DFT results

HSE06 hybrid DFT run on BaAcGe3 [I-42d] finished: density = 6.38 g cm⁻³, ΔE vs. competing phases = 23 meV/atom
r2SCAN meta-GGA run on Ag₂O₃Sr₂ [No. 59] finished: density = 6.47 g cm⁻³, ΔE vs. competing phases = 28 meV/atom, cohesive energy per atom = 4.33 eV atom⁻¹, density of states at the Fermi level = 0.11 per eV per atom
r²SCAN+rVV10 run on BiInNb₃ [No. 51] finished: density = 9.41 g cm⁻³, ΔE vs. competing phases = 151 meV/atom, cohesive energy per atom = 5.05 eV atom⁻¹, density of states at the Fermi level = 0.74 per eV per atom
r²SCAN+rVV10 run on CrO₇SiTe [No. 1] finished: density = 4.33 g cm⁻³, ΔE vs. competing phases = 57 meV/atom, cohesive energy per atom = 5.05 eV atom⁻¹
r²SCAN+rVV10 run on Hg₄KSbTe₃ [No. 215] finished: density = 7.26 g cm⁻³, ΔE vs. competing phases = 107 meV/atom, cohesive energy per atom = 1.80 eV atom⁻¹, density of states at the Fermi level = 0.01 per eV per atom
r2SCAN meta-GGA run on CNb₃Ti₂ [No. 2] finished: density = 6.84 g cm⁻³, ΔE vs. competing phases = 42 meV/atom, cohesive energy per atom = 6.38 eV atom⁻¹, density of states at the Fermi level = 0.99 per eV per atom
r²SCAN+rVV10 run on Ga2Se [P21/c] finished: density = 5.28 g cm⁻³, ΔE vs. competing phases = 48 meV/atom, cohesive energy per atom = 3.32 eV atom⁻¹, density of states at the Fermi level = 0.06 per eV per atom; vs measured: Ga2Se (phase not stated): density = 5.02 g/cm³
r²SCAN+rVV10 run on Pb₄Po₃Sr₁₂Te₁₃ [No. 160], nonmagnetic calculation finished: density = 5.83 g cm⁻³, cohesive energy per atom = 3.94 eV atom⁻¹
r²SCAN+U run on Cu3FeRh4O9 [R3m] finished: density = 6.77 g cm⁻³, ΔE vs. competing phases = 20 meV/atom
r2SCAN meta-GGA run on WZr [No. 150] finished: density = 11.58 g cm⁻³, ΔE vs. competing phases = 35 meV/atom, cohesive energy per atom = 6.90 eV atom⁻¹, density of states at the Fermi level = 0.60 per eV per atom
r2SCAN meta-GGA run on FeGe₃Ni₂ [No. 62] finished: density = 8.06 g cm⁻³, ΔE vs. competing phases = 56 meV/atom, cohesive energy per atom = 4.40 eV atom⁻¹, density of states at the Fermi level = 0.28 per eV per atom
r²SCAN+U run on Fe₂MoO₆ [No. 194] finished: density = 4.07 g cm⁻³, ΔE vs. competing phases = 125 meV/atom
HSE06 hybrid DFT run on Ac₄F₈Hf₃Ni₄Sn₄ [No. 156] finished: density = 8.95 g cm⁻³, ΔE vs. competing phases = 69 meV/atom
r²SCAN+rVV10 run on La₂O₆ZnZr [No. 36] finished: density = 6.30 g cm⁻³, cohesive energy per atom = 6.65 eV atom⁻¹
r2SCAN meta-GGA run on Al₂Si₂Zn [No. 51] finished: density = 3.36 g cm⁻³, ΔE vs. competing phases = 34 meV/atom, cohesive energy per atom = 3.56 eV atom⁻¹, density of states at the Fermi level = 0.21 per eV per atom
r2SCAN meta-GGA run on ilmenite-type zinc metastannate finished: density = 6.76 g cm⁻³, ΔE vs. competing phases = 55 meV/atom, cohesive energy per atom = 4.37 eV atom⁻¹